First-principles data

C20H15N2OP (P-1, triclinic) by r²SCAN+rVV10 → electron effective mass 17.00 electron masses
KZr2Te4 (C2/m, monoclinic) by r²SCAN+rVV10 → states at Fermi level with spin-orbit coupling 0.41 per eV per atom
Sc2Cu2Ag (P4/mbm, tetragonal) by r2SCAN meta-GGA → mean Bader charge (Sc) 1.56 e, mean Bader charge (Cu) -1.14 e, mean Bader charge (Ag) -0.84 e
BaNi2InSn (P4/nmm), 119Sn Mössbauer spectrum by r2SCAN meta-GGA → isomer shift against CaSnO3 or SnO2 (Sn) 1.85 mm/s, quadrupole splitting (Sn) -0.07 mm/s, field gradient Vzz (Sn) 0.88 ×10²¹ V/m², field gradient's asymmetry (Sn) 0.00